Simulation summary

Calculations on a Mn substitutional in diamond cubic Si (charge 0, spin 3/2, about C3v symmetry, nucleus: Mn with 4 Si at 2.42 to 2.48 Å, part of the defect and with the most spin) with r2SCAN on HSE06 geometries (remark: not checked against measurements; may be spin-contaminated; rough, as it's sensitive to the k-mesh) yield a ⁵⁵Mn quadrupole coupling constant CQ of -68.3 MHz.